[HSE] RuYZn2 [I4/mmm, no. 139]: calculated E_gap = 0.00 eV
[rev-vdW-DF2] 2H-MoTe2, -1.5% [0001] uniaxial strain, lateral dimensions fixed: calculated E_gap = 0.65 eV [experiment: unstrained MoTe2 (2H, P63/mmc): band gap 1.0 eV (indirect, bulk)]